{"compound": "BeCN2", "space_group": "I-4m2", "method": "DD-r²SCANH", "calculated E_g^dir [eV]": 6.711}
{"compound": "MgCdSn2O6", "space_group": "R3", "method": "B3PW91", "calculated E_g^dir [eV]": 3.533}
{"compound": "HgBeS2", "space_group": "#26", "method": "hybrid DFT (HSE06)", "calculated E_g^dir [eV]": 2.118}
{"compound": "HgSnSeTe", "space_group": "#186", "method": "RS-DDH", "calculated E_g^dir [eV]": 0.795}